formula, space group, case, functional, remark, result
BiCdTeI3, P3m1, -, r2SCAN, -, energy above competing phases 3 meV/atom
Zn2Re2O9, C2/m, (110) surface, r2SCAN, -, surface energy 0.17 J/m²
CdIr2O4, Fd-3m, -, r2SCAN, -, bulk modulus 188 GPa
LuMn2PbTe8, P4mm, "wavelength: 633, thickness: 10", "r2SCAN+rVV10, from the optical spectrum", -, plasma energy of the free electrons 4.66 eV
As4Ba2CeTh, Imma, "temperature: 600, bands: hse06, carriers: holes, doping: 19", strained cells' stresses (r2SCAN+rVV10), -, "longitudinal modulus, as AMSET was given it 108 GPa"
Al9BBeO16, R3m, -, HSE06, -, calculated band gap 7.04 eV
baddeleyite-type niobium oxynitride, -, -, "an optimally tuned hybrid (PBE-based, with a spin-orbit correction)", -, "calculated excess of the least direct gap over the band gap, by the optimally tuned hybrid 0.12 eV"
PrDyBiO4Cl, P4mm, -, HSE06, -, density 7.20 g/cm³; energy above competing phases 41 meV/atom
HfO4Pb2(100) surface, Pbam, -, r2SCAN, -, surface energy 0.37 J/m²
HfS3Sn, P21/c, -, r2SCAN+rVV10, -, shear modulus 32 GPa; Young's modulus 77 GPa
In4Nb, Im-3m, -, r2SCAN, the magnetic order is undecided, largest atomic moment 0.37 μB; magnetisation 0.00 T; size of the spin polarisation at Fermi level 0.00 %; lead of parallel spins over the best other order -1 meV per magnetic atom
Al3La3LiSe14Y3, P1, -, "Meep, on r2SCAN+rVV10 with the gap of HSE06", -, efficiency of a flat lens's zone at 532 nm 79 %
Pd2PoRb4SSe2(011) surface, Pmm2, -, r2SCAN+rVV10, may be polar, surface energy 0.34 J/m²
Cd2PdPt, P4/mmm, -, r2SCAN, -, magnetic moment 0.00 μB per atom
B6V5, Cmmm, -, r2SCAN, -, shear modulus 249 GPa; Young's modulus 582 GPa
BaO4Pd2, I41/a, -, r2SCAN, -, density 6.73 g/cm³; energy above competing phases 76 meV/atom; cohesive energy 4.37 eV/atom; states at Fermi level 0.46 per eV per atom